{"formula": "otherwise H-covered Si(001) with a (2×1) reconstruction", "case": "reaction H* + Br* → HBr(g) (recombinative desorption) at the two atoms of one dimer (Si-H and Ge-Br), lateral cell area of 2.36 nm²", "xc": "r2SCAN+rVV10", "remark": "this method missed its lab check on barriers; the saddle may be that of another motion", "barrier height [eV]": 2.51, "reverse barrier from the adsorbed products [eV]": 0.01, "effective energy barrier including the desorption step (largest climb from any state to any later state) [eV]": 2.70}
{"formula": "amorphous HfO2 surface bearing 6.7 OH groups per nm²", "case": "reaction [C6H6N]* + Hf(MeCp)2Me2 → Me* + [C6H6N]Hf(MeCp)2Me (Hf(MeCp)2Me2 = dimethylbis(methylcyclopentadienyl)hafnium) at a full inhibitor layer of aniline (bound by aniline + OH* → C6H6N* + H2O; 4.2 per nm²), slab cell with a surface area of 1.19 nm²", "xc": "rev-vdW-DF2//r2SCAN+rVV10", "remark": "not checked against measurements; a higher saddle may lie on the way; crowded by its periodic images; from a constrained structure, not a true saddle; one patch of a glass that a learned potential made", "activation energy Ea referenced to the adsorbed state [eV]": 2.36}
{"formula": "Si(001)-(2×1):Cl at an in-plane strain of +1.5%", "case": "reaction SiCl2(g) + Cl* → SiCl3* (insertion in a surface bond) at a surface Si atom, lateral cell area of 2.44 nm²", "xc": "RPBE//r2SCAN+rVV10", "remark": "not checked against measurements", "Ea (relative to the adsorbed state) [eV]": 0.78, "energy of the transition state above the separated reactants [eV]": 0.94, "reverse barrier [eV]": 1.33, "ΔE‡_overall, largest rise from any state to a subsequent one [eV]": 0.94}
{"formula": "α-cristobalite SiO2(101) at a single-silanol coverage of 4.9 groups/nm²", "case": "etch step (*O)3Si(OCH3) + HF(g) → (*O)2SiF(OCH3) + *OH (HF breaking the Si-O back bond), 1.63 nm² slab model", "xc": "r2SCAN+rVV10", "remark": "this method missed its lab check on barriers", "forward barrier from the adsorbed state [eV]": 1.61, "ΔETS vs. isolated reactants [eV]": 0.84, "reverse barrier [eV]": 0.64}
{"formula": "β-Si3N4(0001) with 6.0 OH/nm² and 6.0 NH/nm²", "case": "reaction BuSH → SBu* + H* (by S-H scission, opening one of the surface's Si-N bonds; BuSH = butanethiol), slab cell with a surface area of 1.50 nm²", "xc": "r2SCAN+rVV10", "remark": "this method missed its lab check on barriers; a higher saddle may lie on the way; a lower path may exist; the slab has a lower form", "activation energy Ea referenced to the adsorbed state [eV]": 2.44, "saddle-point energy relative to the isolated reactants [eV]": 1.82}